DFT results

crystal & space group & case & theory & density of states within about 0.4 eV of the Fermi level [states/eV per atom] \\
\hline
cubic In1 Nb1 V4 & F-43m & neutral Nb antisite on the In site (Nb_{In}), supercell size: 24 atoms & DFT (PBEsol) & 1.168 \\